Task: estimate the LDA result for rutile-structured TiO2 with Al-for-Ti and F-for-O substitutions (1 and 1, respectively, per 16-f.u. supercell) (Cm symmetry, lowest in energy of the configurations tested, zero-stress cell, axes as in ideal rutile (a ≤ b), single domain at constant strain and 0 K) (remark: the same calculation in r2SCAN+rVV10 missed its lab check; the cell is polar, so this may be a frozen ferroelectric's response; undoped rutile TiO2 comes out much too soft).
Answer: orientationally averaged static dielectric constant 159, εs along a 116, b-axis static dielectric constant 116 and total (ionic + electronic) dielectric constant in the c direction 245

Q: What does DD-PBE0 give for interstitial F in amorphous In-Ga-Zn oxide (In:Ga:Zn = 2:1:2) (at a site where it rests at charge -1 as a fluoride ion, with F bonded to Zn at 2.06 Å, In at 2.10 Å, Zn at 2.14 Å, Fermi level at the conduction band minimum, against ½F2) (remark: a learned potential made the glass; not checked against measurements; one site in one model; includes a lasting rearrangement of the glass)?
A: The defect formation energy, q = -1 is -3.24 eV.

Q: What does r2SCAN+rVV10 give for HCOOH adsorbed on amorphous SiO2 with 4.1 F per nm² (coverage 0.69 per nm², intact) (remark: not checked against measurements; one small patch, and a learned potential made the glass; the surface is metastable, as it has a lower form)?
A: The adsorption energy (negative if bound) is -0.51 eV.

Q: What does LC-ωPBE-D3(BJ)/SMD//B3LYP-D4 give for the aqueous cleavage of the Si-O bond of Si(OPO(OH)2)(OSiH3)2-OSiH3 (a cluster model of SiO2) by F⁻ (3 further explicit waters, etchant at 1 mol/L, associative path) (remark: this method missed its lab check)?
A: The Gibbs energy change ΔG for forming the prereaction complex from the separated reactants at 25 °C is -16.6 kJ/mol, the G_rel of the Si–F bond-forming, H-transfer transition state TS1 (25 °C, zero at separated reactants) is 10.2 kJ/mol, the free energy ΔG of the reaction intermediate referenced to infinitely separated reactants (adduct, 25 °C) is -15.0 kJ/mol, the G_rel of transition state 2 (H transfer and Si–O bond rupture, 25 °C, zero at the isolated reactants) is 3.9 kJ/mol and the Gibbs energy ΔG of the post-reactive complex relative to the reactants at infinite separation (25 °C) is -8.2 kJ/mol.

Task: estimate the HSE06 ΔSCF on r2SCAN+rVV10 geometries result for an N atom (bonded to 2 C and Mo, and to Si of the surface) of intact adsorbed Mo(NMe2)4 on amorphous Si3N4 with areal densities of 4.3 × 10¹⁴ NH2/cm² and 4.3 × 10¹⁴ NH/cm² (surface coverage 0.86 nm⁻²) (remark: its lab check passed, but had no case like this; one small patch, and a learned potential made the glass; the surface is metastable, as it has a lower form; partly dissociated, with a bond stretched by over 18%; a bond of the surface opens).
Answer: N 1s XPS peak position on a binding-energy scale zeroed at the adsorbate-free surface's vacuum level and calibrated with one measured line 403.64 eV and N 1s relative binding energy (substrate line set to zero) 2.56 eV

Q: What does r2SCAN+rVV10 give for a single W atom adsorbed on the pristine β-Mo2N(001) surface (unreacted on the surface) (remark: this method missed its lab check; rests on an intact structure that is metastable against reacting with the surface; the slab's magnetism may be an artefact)?
A: The energy gain on adsorption of an isolated atom, E(slab) + E(free atom) − E(adatom/slab) is 5.32 eV.

Q: What does ωB97M(2)//PBE0-D3(BJ) give for the gas-phase reaction SiEt(NMe2)3 → SiEt(NMe2)2 + NMe2 (remark: not checked against measurements)?
A: The bond-breaking enthalpy at 298 K is 413.0 kJ/mol.

Q: What does PBEsol on r2SCAN geometries give for a substitutional Co impurity in W (space group Pm-3n, no. 223) (most stable of the symmetry-inequivalent sites) (remark: not checked against measurements)?
A: The heat of solution of Co from bulk cobalt is 0.45 eV.

Q: What does rev-vdW-DF2 give for B in place of one Al atom 5.8 Å below the Al-terminated RuAl(100) surface?
A: The height of the boron atom over the uppermost atoms of the pristine surface is -5.83 Å, the B displacement from the ideal lattice site is 0.04 Å, the nearest B–Ru separation is 2.43 Å, the nearest B–Al separation is 2.94 Å, the QTAIM charge of B is -0.13 e and the maximum host-atom displacement is 0.17 Å.

Task: estimate the rev-vdW-DF2 with spin-orbit coupling result for a bilayer of WSSe (S-W-Se from the bottom) on MoSSe (S-Mo-Se from the bottom) in AbA CaC stacking (stacking written from the bottom layer up, anion sites capitalized, lattice mismatch fully accommodated by strain) (remark: not checked against measurements).
Answer: valence band edge Ev at the zone centre relative to the vacuum above the top surface -4.638 eV, fraction of the VBM state localized on layer 1 from the bottom 77 %, fraction of the VBM state localized on layer 2 from the bottom 23 %, conduction band edge Ec at 0.55 of the Γ–K distance from the zone center, relative to the vacuum level on the upper side -3.681 eV, layer-resolved CBM weight (layer 1, numbered bottom to top) 12 % and layer-resolved CBM weight (layer 2, numbered bottom to top) 88 %

Task: estimate the HSE06//r2SCAN+rVV10 result for the reaction O(surface) + H2S(g) → S(surface) + H2O(g) on initially bare bixbyite In2O3(111), after replacing 10.1 O per nm² by S (in-plane supercell area: 1.78 nm2) (remark: not checked against measurements; a rebuilt layer, which a real surface needn't reach).
Answer: cumulative average reaction energy up to this coverage, starting from zero -0.72 eV and incremental reaction energy, averaged from 6.8 per nm² up to this coverage -0.32 eV

Task: estimate the r2SCAN result for an O atom (bonded to 1 Ga and 2 Zn; 2.78 Å from the defect) at an O vacancy holding two H (charge +2; as one H on metal and a hydroxyl; the missing O was bonded to 2 In, 1 Ga and 1 Zn; nearest metals Ga at 1.7 Å, Zn at 2.0 Å, In at 2.6 Å, In at 2.9 Å and Ga at 3.1 Å) in InGaZnO4 (amorphous, low density, 5.53 g/cm³) (remark: such values missed their lab check; a learned potential made the glass; the sign means little, as η is near 1).
Answer: oxygen-17 quadrupolar coupling C_Q -5.27 MHz and asymmetry parameter of the nuclear quadrupole interaction 0.99